Calculated properties

transition-state theory on rev-vdW-DF2//r2SCAN+rVV10 predicts that the etch step CH3F(g) → CH3 (on 1 Pd) + F (on 3 Pd) (CH3F breaking its C-F bond) on (111)-oriented palladium with a clean surface (periodic surface cell, 1.05 nm² in area) (remark: not checked against measurements; its electronic state is in doubt) has a common logarithm of the reaction frequency per free site in s⁻¹ at 25 °C, gas supplied at 1 Torr of -19.4, a common logarithm of the reaction frequency per free site in s⁻¹ at 250 °C, gas supplied at 1 Torr of -9.6, a common logarithm of the reaction frequency per free site in s⁻¹ at 600 °C, gas supplied at 1 Torr of -4.0, a log10 k (k in s⁻¹) at 25 °C, starting from the adsorbed state of -13.0 and a log10 k (k in s⁻¹) at 250 °C, starting from the adsorbed state of -2.0.
optB88-vdW//rev-vdW-DF2 gives surface-bound Mo[N(CH₃)₂]3 on Mo₃Si(110) with silicon termination (remark: the same calculation in rev-vdW-DF2 missed its lab check) an energy of formation from Mo(s), CH₄(g), NH₃(g) and H₂(g) of 3.45 eV.
LAK on r2SCAN geometries predicts that an O atom (bonded to 1 Ga and 3 Zn; 3.28 Å from the defect) at an O vacancy (charge +2; the missing O was bonded to 1 Ga and 3 Zn; nearest metals Ga at 2.1 Å, Zn at 2.4 Å, Zn at 2.4 Å, Zn at 2.6 Å and Zn at 2.9 Å) in a-InGaZnO (In:Ga:Zn = 1:3:6) (remark: such values missed their lab check; a learned potential made the glass; includes a lasting rearrangement of the glass) has a ¹⁷O quadrupolar coupling constant C_Q of -3.96 MHz.
HISS gives a vacant Ge site near the interface between a pseudomorphic Si₀.₇₅Ge₀.₂₅ layer and its Si(001) substrate (0.7 Å into the Si0.75Ge0.25 from interface 1, at a site bonded to 4 Si, Fermi level at the VBM of Si0.75Ge0.25, against Ge) (remark: one site in one model; a nearby site is lower; a lower state of another sort isn't counted; not checked against measurements) a defect formation energy in charge state +2 of 4.59 eV, a defect formation energy in charge state +1 of 4.51 eV and a defect formation energy in charge state 0 of 4.56 eV.
TASK on r2SCAN geometries predicts that Si (Fd-3m) with Ge on 3.12% of the Si sites (1.5×10²¹ cm⁻³) (periodic array of neutral dopants, at the undoped r2SCAN lattice, no spin-orbit coupling) (remark: not checked against measurements) has a M_rms·V_cell for dopant scattering of electrons (q = 1.15 Å⁻¹, states 0.13 eV from Ec) of 15 eV Å³.
optB88-vdW//rev-vdW-DF2 predicts that Al(N(CH3)2)(dmap) adsorbed on Al/Ni-terminated NiAl(110) (dmap: 1-dimethylamino-2-propoxide) (remark: the same calculation in rev-vdW-DF2 missed its lab check) has a formation energy E_f with respect to solid aluminum and gaseous CH₄, H₂O, NH₃ and H₂ of 2.07 eV.
rev-vdW-DF2 predicts that antiparallel 2L PtS₂ at the AbC AcB → AbC BaC sliding midpoint (under -2% biaxial strain, stacking listed bottom to top, anions in uppercase) (remark: not checked against measurements; sensitive to the choice of valence shells) has a ΔE vs. AbC AcB stacking of 22.27 meV per unit cell and a van der Waals gap (distance between facing atomic planes) of 3.007 Å.
ωB97M-V//ωB97X-D3(BJ) gives the gas-phase dissociation SiHMe2 → SiHMe + CH3 (remark: not checked against measurements) a BDE at 0 K of 2.64 eV.
PBEsol gives a single Cu adatom on Pt(111) (unreacted with the surface) (remark: the same calculation in r2SCAN+rVV10 missed its lab check) a single-atom adsorption strength relative to the gas-phase atom (higher = more strongly bound) of 3.60 eV.
PBEsol ΔSCF on r2SCAN+rVV10 geometries predicts that a C atom (bonded to 2 H and 2 C; one of 2 alike) of intact adsorbed (benzene)(1,3-cyclohexadiene)ruthenium on O(2×1)/Mo(110) with threefold-hollow adsorption at θ_O = 0.5 (surface concentration Γ = 0.89 nm⁻²) (remark: its lab check passed, but had no case like this; partly dissociated, with a bond stretched by over 18%; at best metastable, as a reacted form is lower; the hole is probably overscreened in this small cell; a charge-transfer final state, so the main line may lie higher) has a binding energy of the C 1s photoemission line (zero at the Fermi level, calibrated using one measured line) of 285.04 eV.
CCSD(T)//PBE0-D3(BJ) gives the gas-phase reaction MoO2(Me-amd)2 + H2 → MoO2H(Me-amd) + HMe-amd (Me-amd: N,N'-dimethylacetamidinato) (remark: not checked against measurements) a one-step activation enthalpy at 298 K relative to the separated reactants of 117.8 kJ/mol.
HSE06 predicts that Na substituting for Mg in magnesium aluminium oxide spinel (remark: a lower state may be missing; not checked against measurements) has an E_ZPL (electron capture, initial charge 0) of 6.17 eV, a reorganization energy for electron capture by the q = 0 defect of 1.33 eV, a mean phonon energy ħω for electron capture at q = 0 of 82 meV, a S (Huang–Rhys, lower bound) for e⁻ capture at q = 0 of 16.3, a classical barrier height Eb for radiationless electron capture at defect charge 0 of 4.39 eV and an Eem (radiative e⁻ capture, initial charge 0) of 4.84 eV.